| Crystal | Symmetry | Functional | Formation energy [eV/atom] |
|---|---|---|---|
| ScCrPd₆ | P4/mmm, #123 | r²SCAN | -0.50 |
| Sr₃Rh₂Pd₂Sb₄ | P3̄m1, #164 | r2SCAN+rVV10 | -0.82 |
| CaLa₃Se₄ | Pm3̄m, #221 | r2SCAN+rVV10 | -2.26 |
| La₂Pt₆GaB | I4mm, #107 | r²SCAN | -0.97 |
| SiH₂Cl₆ | C2/c, #15 | r2SCAN+rVV10 | -1.11 |
| Ba₈InSn₂ | C2/m, #12 | r²SCAN | -0.51 |
| CrMnPd₄Ga₂ | P4/mmm, #123 | r²SCAN | -0.52 |
| Sr₂InBi₂ | Cmc2₁, #36 | r2SCAN+rVV10 | -0.79 |
| Tl2MnSiS4 | C2/c | r2SCAN+rVV10 | -0.77 |
| FrICl₆ | R3̄m, #166 | r2SCAN+rVV10 | -0.85 |
| Mg₃Pt₅ | Cmmm, #65 | r²SCAN | -0.77 |
| LaBeH₅ | Imm2, #44 | r²SCAN | -0.43 |
| SrLaI₂Br₂ | C2/c, #15 | r2SCAN+rVV10 | -2.04 |
| CrP₂O₇ | P2₁, #4 | r2SCAN+U | -2.30 |
| LiSrCeS₃ | Pnma, #62 | r²SCAN | -2.22 |
| Na₄Sc₃AlO₈ | R3̄m, #166 | r²SCAN | -2.99 |
| Mn₂Rh₂O₇ | Fd3̄m, #227 | r2SCAN+U | -1.34 |
| Na₂NiPd₂O₆ | C2/m, #12 | r2SCAN+U | -1.17 |
| MgIn₄Sn₅ | P4/mmm, #123 | r²SCAN | 0.10 |
| ScIrTe | F4̄3m, #216 | r²SCAN | -1.02 |
| AcMgSnBr | R-3m | r2SCAN+rVV10 | -1.18 |
| Sc₃Ru₃Ge₂B | P6̄2m, #189 | r²SCAN | -0.83 |
| Mg₂Pt₂In | C2/c, #15 | r²SCAN | -0.70 |
| K2MgBr6 | C2/m | r2SCAN+rVV10 | -1.37 |